- cubic ZrNi₄Cd (space group F4̄3m): DFT-r2SCAN wavelength of the reflectance dip 530 nm, reflectivity at the dip wavelength 48 %
- tetragonal Y₂TiPt₃Ge₄ (space group P4̄m2): DFT-r2SCAN mean net atomic charge of Y from Bader analysis 1.81 e, mean net atomic charge of Ti from Bader analysis 1.34 e, mean net atomic charge of Pt from Bader analysis -1.46 e, mean net atomic charge of Ge from Bader analysis -0.15 e